DD-PBE0 on HSE06 geometries gives Sn on Si's site next to interstitial Co in diamond cubic Si [Fd-3m] (charge +1, spin 1, about C2v symmetry, nucleus: Co with 9 Si at 2.40 to 2.77 Å and 1 Sn at 2.85 Å, part of the defect and with the most spin) (remark: transition-metal guests' couplings missed their lab check; the orbital term is left out, and may be large) an isotropic HFC a_iso for cobalt-59 of -104 MHz and an axial part (A∥ − A_iso)/2 of the ⁵⁹Co hyperfine coupling of -2.76 MHz.
transition-state theory on HSE06-D3(BJ)//r2SCAN+rVV10 with a CCSD(T) cluster correction gives the etch step (*N)3SiF + HCl(g) → (*N)2SiClF + *NH (HCl breaking the Si-N back bond) on NH2/NH-terminated β-Si3N4(10-10) (4.5 NH2/nm², 4.5 NH/nm²) (1.32 nm² cell) (remark: r2SCAN+rVV10 missed its lab check on barriers; a higher saddle may lie on the way; a proton is already shared or passed in the adsorbed state) a log10 of the forward rate constant (s⁻¹) at 25 °C, starting from the adsorbed reactant of -25.5, a log10 of the forward rate constant (s⁻¹) at 250 °C, starting from the adsorbed reactant of -9.1 and a log10 of the forward rate constant (s⁻¹) at 600 °C, starting from the adsorbed reactant of -0.4.
RPBE//rev-vdW-DF2 predicts that the reaction Ir(EtCp)(CO)2* → Ir(CO)2* + (EtCp)* on Ir(111) (remark: an adsorbate's ring lies on the surface, and has nearly left its metal) has a forward barrier Ea,fwd, referenced to the adsorbed reactant of 0.29 eV.
LC-ωPBE-D3(BJ)/SMD//B3LYP-D4 predicts that Si-Si bond breaking in SiHF-Si by H2O with H3PO4 assistance, edge site, ten-atom Si cage with H termination, (100)-face cluster model, aqueous (3 further explicit waters, etchant at 1 mol/L, associative path) (remark: this method missed its lab check) has a ΔG of the reactant complex vs. separated reactants (25 °C) of 19.7 kJ mol⁻¹, a relative Gibbs energy of TS1 (Si-O bond forming and H transfer, 25 °C, separated reactants taken as zero) of 78.8 kJ mol⁻¹, a Gibbs energy change from the separated reactants to the first intermediate (adduct) at 25 °C of 64.4 kJ mol⁻¹, a Gibbs free energy ΔG at 25 °C of the second transition state, in which the Si–Si bond breaks, referenced to infinitely separated reactants of 97.3 kJ mol⁻¹, a ΔG(separated reactants → Int2) at 25 °C, with the bond cleaved and a new substituent on the central atom of 92.4 kJ mol⁻¹ and a ΔG(TS3, 3 H transfers) vs. separated reactants at 25 °C of 102.3 kJ mol⁻¹.
r2SCAN with a full core hole predicts that the O atom (of those within 4 Å) whose 1s level changes most at an O vacancy (charge +2) in amorphous InGaZnO4 (remark: such values missed their lab check; a learned potential made the glass; some sites include a lasting rearrangement of the glass) has a ⟨E_onset⟩ of the O K edge (mean of 11 sites coordinated to 1 In + 1 Ga + 2 Zn, σ_abs = 0.25 Mb, broadening 1 eV, aligned to exp. ZnO peak) of 532.20 eV, a normalized first moment of the O K-edge absorption spectrum over 528–548 eV (1 eV broadening, calibrated to the measured ZnO peak, 71-site average) of 538.46 eV, a lowest of 71 site-resolved oxygen K-edge absorption centroids (taken from 528 to 548 eV, spectra broadened by 1 eV and calibrated to the experimental ZnO peak) of 537.96 eV, an O K-edge absorption centroid (528–548 eV, 1 eV broadening, calibrated to the measured ZnO peak, maximum over 71 sites) of 539.05 eV and a 1σ of the O K-edge XANES centroid (N = 71 sites) of 0.26 eV.
rev-vdW-DF2 predicts that the reaction H2* → 2 H* on Ru/Si-terminated CsCl-type RuSi(110) precovered with 8.2 Cl per nm² (0.97 nm² cell) (remark: the layer has a lower arrangement that the search missed; the surface itself rearranges; the search may have missed a lower arrangement of the layer) has a TS bond distance of the cleaving H–H bond of 1.21 angstrom, a ν‡ (magnitude of the imaginary frequency, fixed slab) of 509 1/cm, a net adsorbate charge at the transition state from Bader analysis of 0.03 e and a ZPE correction to Ea,fwd of -0.08 eV.
RPBE//rev-vdW-DF2 predicts that cyclo[C(CH2CH3)CH2CH2CH2CH]* → cyclo[C(CH2CH3)CH2CH2CHCH]* + H* on Co/Si-terminated CoSi2(110) has an apparent activation energy relative to the gas-phase reactant of 1.09 eV.
LAK on r2SCAN geometries gives an In atom (bonded to 4 O; 3.90 Å from the defect) at an O vacancy holding two H (charge 0; as two H on metals; the missing O was bonded to 3 In; nearest metals In at 1.9 Å, In at 2.3 Å, In at 2.4 Å, Zn at 3.2 Å and Zn at 3.3 Å) in indium zinc oxide (amorphous, 1 In per 1 Zn) (remark: such values missed their lab check, which had only other elements; a learned potential made the glass; includes a lasting rearrangement of the glass) a ¹¹⁵In C_Q of -304 MHz.
DD-r2SCAN gives Na on In's site in zinc-blende InP [F-43m] (net spin 0 μB at charge 0 and 1 μB at charge -1) (remark: the spin is unsure; one vibration describes it poorly; from an extrapolated curve; such values missed their lab check) a Huang–Rhys factor on the q = 0 potential energy surface, starting from the q = -1 structure of 27 and a Huang–Rhys factor on the q = -1 potential energy surface, starting from the q = 0 structure of 76.
DFT-PBEsol predicts that P on Zr's site in rock-salt ZrN [Fm-3m] (remark: not checked against measurements) has a ΔEf at a hydrostatic volume change ΔV/V0 = -1.5% of -38 meV, a ΔEf at a hydrostatic volume change ΔV/V0 = +1.5% of 24 meV, an E_f(ε) − E_f(0) for biaxial strain ε = -2% in the (001) plane of -136 meV, an E_f(ε) − E_f(0) for biaxial strain ε = +2% in the (001) plane of 6 meV, a change in defect formation energy at -1% strain under uniaxial stress along [100] of -21 meV and a change in defect formation energy at +1% strain under uniaxial stress along [100] of 7 meV.
LAK on r2SCAN geometries gives an In atom (bonded to 5 O; 3.03 Å from the defect) at an O vacancy (charge +2; the missing O was bonded to 1 In and 2 Zn; nearest metals Zn at 1.9 Å, Zn at 2.2 Å, Zn at 2.6 Å, In at 3.0 Å and In at 3.4 Å) in amorphous mixed oxide of indium, gallium and zinc in the atomic proportions 1:1:4 (remark: such values missed their lab check, which had only other elements; a learned potential made the glass) a ¹¹⁵In C_Q of 202 MHz.
harmonic transition-state theory on r2SCAN+rVV10//rev-vdW-DF2 gives dissociation of adsorbed SiH2CH3 into adsorbed CH3 and SiH2 on Si/Ti-terminated C54-TiSi2(131) (axis setting a < b < c) (remark: the same calculation in rev-vdW-DF2 missed its lab check on barriers; the saddle has no imaginary mode on a rigid slab) a log10(kf/s⁻¹) at 200 °C of 7.3, a log10(kf/s⁻¹) at 300 °C of 8.3, a log10(kf/s⁻¹) at 400 °C of 9.0 and a log10 of the reverse rate constant in s⁻¹ at 300 °C, per site at unit coverages of 9.3.